crystal & space group & case & method & remark & result \\
\hline
surface reaction MoO(C₂H₅)Cl₃_ads → MoO(C₂H₄)Cl₃_ads + H_ads on single-crystal Mo(110) & - & - & harmonic transition-state theory on RPBE//rev-vdW-DF2 & only an estimate, as no saddle converged & 200 °C forward rate constant, log10(k/s⁻¹) 11.6; 300 °C forward rate constant, log10(k/s⁻¹) 11.8; 400 °C forward rate constant, log10(k/s⁻¹) 11.9; log10 of the reverse reaction rate per site in s⁻¹ at unit coverages and 300 °C 5.2 \\
vacuum-separated HfO₂ (011) slab containing 8 cation layers and constructed from the monoclinic structure (space group P21/c) & - & equilibrium in-plane lattice, per-area values based on the as-cut area, adsorbate-free & HSE06 on r2SCAN+rVV10 geometries & not checked against measurements & γ_surf (mean of both faces) 1.58 J/m^2; ΔE_tot w.r.t. the bulk P21/c phase 460.4 meV per cation; abs. face-to-face vacuum-level offset 0.01 eV \\
gas-phase dissociative ionization e⁻ + SbMe2(NHMe) → SbMe2⁺ + NHMe + 2 e⁻ & - & - & r2SCAN-D4//ωB97X-D3(BJ) & not checked against measurements & thermodynamic energy threshold E_thr at 0 K 9.87 eV \\
Σ61 (954)[-111] symmetric tilt grain boundary in fcc Cu & - & - & RPBE & the same calculation in r2SCAN missed its lab check; a lower structure may exist & grain-boundary energy, γGB 0.716 J/m^2 \\
HfZrO4 & P-1 & In on Zr's site, an ordered alloy & DD-RSH-CAM & this method missed its lab check & (+3/+2) defect level above the top of the valence band 0.44 eV; (+3/+2) defect level below the bottom of the conduction band 6.08 eV; (+2/+1) defect level above the top of the valence band 1.28 eV; (+2/+1) defect level below the bottom of the conduction band 5.23 eV; (+1/-1) defect level above the top of the valence band 1.62 eV; (+1/-1) defect level below the bottom of the conduction band 4.90 eV \\
ion-pair production in the gas phase (e + IrBr(CO)₃ → CO⁺ + IrBr(CO)₂⁻ + e) & - & - & B2GP-PLYP-D3(BJ)//ωB97X-D3(BJ) & not checked against measurements & thermodynamic energy threshold E_thr at 0 K 13.37 eV \\
β-Si3N4(0001) with 6.0 OH and 6.0 NH per nm² & - & (2,4-dimethylpentadienyl)(ethylcyclopentadienyl)ruthenium adsorbed, 1.50 nm² cell & ωB97M-V//r2SCAN+rVV10 & not checked against measurements; the slab has a lower form & adsorption energy of the intact molecule, negative when bound -1.10 eV \\
H-doped β-Ga₂O₃ (C2/m, 1.67% of O sites substituted, 9.5×10²⁰ cm⁻³) & - & neutral dopant in a periodic supercell, site coordinated by 3 Ga (1 tetrahedral), undoped r2SCAN lattice parameters, Cs site symmetry, without SOC & LAK on r2SCAN geometries & not checked against measurements; another form is close in energy, and other methods may prefer it & εF − εc for rigid undoped-host bands at matched electron concentration 1.024 eV; rigid-band density of states at the Fermi level of the undoped host at the same electron concentration 1.7e+21 per eV per cm³ \\
GeSe₂ glass & - & reaction Se-Se + HF → Se-F + H-Se of one molecule with one Se-Se bond, at one 2.31 Å bond picked as typical, with the attacked Se bonded to 1 Se and 1 Ge, and the leaving Se to 1 Se and 1 Ge at an angle of 100° to the bond & rev-vdW-DF2 on r2SCAN+rVV10 geometries & barely checked against measurements; a learned potential made the glass; probably about 0.2 eV too low, to judge by coupled cluster on molecules; the attacked bond doesn't fully break & barrier height ΔE‡ relative to the infinitely separated molecule and glass 1.56 eV; barrier height from the molecule's lowest-energy configuration adjacent to the bond 1.93 eV \\
t-phase Hf₀.₅Zr₀.₅O₂ (P42/nmc) with 3.12% Be (cation-site basis) and 1.56% compensating O vacancies (O-site basis) & - & epitaxially strained to the (111) plane of the polar phase at -2% biaxial strain, in its own lowest-energy orientation, single Zr₁₆Hf₁₅BeO₆₃ SQS & r²SCAN & not checked against measurements; the tetragonal cell is distorted, and is tetragonal only on average & one third of the trace of the optical dielectric tensor 4.76 \\
low-density non-crystalline InGaZnO₄ (mass density 5.53 g/cm³) & - & In atom (bonded to 6 O at 2.10 to 2.55 Å), pristine, quenched model 1 & r2SCAN with semicore states & such values missed their lab check, which had only other elements; a learned potential made the glass & ¹¹⁵In nuclear quadrupole coupling constant (C_Q) 243 MHz \\
amorphous oxide with a metal composition of In:Ga:Zn = 1:2:1 & - & Zn atom (bonded to 5 O at 1.88 to 2.48 Å), pristine, quenched model 1 & r²SCAN & such values missed their lab check; a learned potential made the glass & ⁶⁷Zn C_Q 31.9 MHz; quadrupole asymmetry parameter η 0.20 \\
monoclinic zirconium(IV) oxide & P2₁/c, no. 14 & S_O center, O site in a shell of 3 Zr, mean radius 2.09 Å, charge states +4 and +3 with net moments of 0 μB and 1 μB respectively & HISS & it has rearranged away from the named sites; one charge is never the lowest (negative U); a lower electronic state was found; one vibration describes it poorly; such values missed their lab check & Huang-Rhys parameter for charge state +4, from the relaxed geometry of charge state +3 44; effective phonon frequency ħΩ for charge state +4 in the +4/+3 configuration coordinate diagram 73 meV; Huang-Rhys parameter for charge state +3, from the relaxed geometry of charge state +4 65; effective phonon frequency ħΩ for charge state +3 in the +4/+3 configuration coordinate diagram 25 meV; emission FWHM at 0 K for electron capture in charge state +4 0.45 eV \\
amorphous oxide with a metal composition of In:Ga:Zn = 1:1:4 & - & Zn atom (bonded to 4 O; 3.19 Å from the defect) at interstitial H (charge -1; as a hydroxyl; nearest metals Ga at 2.5 Å, In at 2.5 Å, In at 2.6 Å, In at 2.7 Å and Zn at 2.8 Å) & LAK on r2SCAN geometries & such values missed their lab check; a learned potential made the glass; it may ionize in a larger cell; metals trap two of the electrons, and in HSE06 such forms are almost never as stable as charge +1; includes a lasting rearrangement of the glass & ⁶⁷Zn C_Q 25.3 MHz \\
aqueous-phase OH⁻ attack cleaving the Si–O linkage of a SiF₃-OB(OH)₂ cluster representing borosilicate glass & - & associative attack at 1 molar etchant, with 3 more water molecules included explicitly & r2SCAN-D4/SMD//B3LYP-D4 & this method missed its lab check & ΔG‡ at 25 °C (maximum rise in G from the reactants or any prior minimum) 49.6 kJ mol⁻¹; log₁₀(k_TST/s⁻¹) per bond (25 °C, [etchant] = 1 M) 4.1 \\
a-SiO₂ terminated by OH at an areal density of 4.1 nm⁻² & - & band of the O-H stretch of OH bonded to Si (2 modes per cell) at the reacting site before the step O-H* + SiMe3Cl → O-SiMe2Cl* + CH4, A_cell = 1.5 nm² & GGA-PBEsol & not checked against measurements; one small patch, and a learned potential made the glass & IR intensity per cell from the dynamic dipole normal to the surface 67 km/mol \\
zinc-blende Si₀.₅Ge₀.₅ & - & Fᵢ center, an ordered alloy, charge 0, spin 1/2, about Cs symmetry, nucleus: Si with 4 Ge at 2.40 to 2.41 Å, 5.99 Å from the atom with the most spin, mean of 6 alike & HSE06 & this charge is never the stable one; the isotropic part lacks core polarization & isotropic ²⁹Si hyperfine parameter A_iso -11.0 MHz; b(²⁹Si) (A∥ = a + 2b) -0.53 MHz \\
gaseous BBr3(NMe3) & - & - & PBE0-D3(BJ) & - & B-L bond length (L bound through Br) 2.004 Å; B-L bond length (L bound through N) 1.637 Å; IAO charge on the central B -0.01 e; QTAIM charge on the central B 1.64 e \\
amorphous oxide with a metal composition of In:Ga:Zn = 2:1:3 & - & O atom (bonded to 1 In, 1 Ga and 1 Zn; 2.79 Å from the defect) at an O vacancy holding one H (charge -1; as H on metal; the missing O was bonded to 2 In, 1 Ga and 1 Zn; nearest metals In at 2.1 Å, Zn at 2.1 Å, Ga at 2.1 Å, In at 2.2 Å and Zn at 3.3 Å) & HSE06 on r2SCAN geometries & such values missed their lab check; a learned potential made the glass; metals trap two of the electrons, and in HSE06 such forms are almost never as stable as charge +1; includes a lasting rearrangement of the glass & C_Q(¹⁷O) 4.72 MHz \\
amorphous oxide with a metal composition of In:Ga:Zn = 4:2:3 & - & In atom (bonded to 5 O and 1 H; to 6 O without the defect; 2.23 Å from the defect) at an O vacancy holding one H (charge -1; as H on metal; the missing O was bonded to 3 In and 1 Zn; nearest metals In at 2.2 Å, In at 2.2 Å, Zn at 2.3 Å, In at 2.3 Å and Ga at 3.2 Å) & HSE06 on r2SCAN geometries & such values missed their lab check, which had only other elements; a learned potential made the glass; it may ionize in a larger cell; metals trap two of the electrons, and in HSE06 such forms are almost never as stable as charge +1 & ¹¹⁵In nuclear quadrupole coupling constant (C_Q) 277 MHz \\
zirconium-doped rocksalt GaN, dopant site fraction 12.5%, compensating cation-vacancy site fraction 4.17% & - & fully relaxed, single Ga₄₀Zr₆N₄₈ SQS & r2SCAN+rVV10 & not checked against measurements & cell length a 4.281 Å \\
TaSi2 & P6222 & randomly placed Ta vacancies, 3.2 per 100 lattice sites, or 10% of the Ta sites & GGA-PBEsol & - & volumetric mass density 8.59 g/cm^3; (V − V_perfect)/V_perfect at equal number of lattice sites (uncertainty ≥ 0.5 pp) -1.1 % \\
gaseous SiF3I & - & name: trifluoroiodosilane & ωB97M-V//ωB97X-D3(BJ) & - & I 5p character of the added electron's orbital in the geometry-optimised anion 32 %; Si 3s character of the added electron's orbital in the geometry-optimised anion 32 %; Si 3p character of the added electron's orbital in the geometry-optimised anion 17 %; F 2p character of the added electron's orbital in the geometry-optimised anion 11 %; residual weight of the relaxed anion's extra-electron orbital after projecting out the occupied free-atom shells 6 %; r_rms (added-electron orbital, anion at its optimized geometry) 2.1 Å \\
reactant complex (RC) for the ligand-exchange reaction ScBr₃ + SiH₃N(CH₃)₂ → Sc(N(CH₃)₂)Br₂ + SiH₃Br in the gas phase & - & multiplicity: singlet & PW6B95-D3(BJ)//ωB97X-D3(BJ) & not checked against measurements & enthalpy at 298 K with respect to the infinitely separated reactants -152.5 kJ mol⁻¹ \\